Computed values

When Cs$_4$FeMo$_3$O$_{12}$ (cesium iron molybdenum oxide) in Cc, monoclinic is calculated with r2SCAN+U, the formation energy per atom is -2.10 eV atom⁻¹.
We ran rev-vdW-DF2 on Y$_3$C (yttrium carbide) in C2/m, monoclinic and found that its formation energy per atom is -0.23 eV atom⁻¹.
We ran r2SCAN+rVV10 on NaReO4 in I41/a and found that its formation energy per atom is -2.00 eV atom⁻¹. In the lab, it shows a formation enthalpy of -1042 kJ/mol (298.15 K).
When BaRh2Si9 in C2/c is calculated with HSEsol, the formation energy per atom is -0.50 eV atom⁻¹.
We ran r2SCAN+U on NiV$_2$O$_6$ (nickel(II) metavanadate) in P2$_1$/c, monoclinic and found that its formation energy per atom is -2.08 eV atom⁻¹.
We ran DFT (r2SCAN) on Cr3Si-type OsMo$_3$ and found that its formation energy per atom is 0.00 eV atom⁻¹.
When GeSb$_3$S$_6$ in R3, rhombohedral is calculated with r2SCAN+rVV10, the formation energy per atom is -0.21 eV atom⁻¹.
We ran DFT (r2SCAN) on CsTbBeSe$_3$ (cesium terbium beryllium selenide) in Cmcm, orthorhombic and found that its formation energy per atom is -1.65 eV atom⁻¹.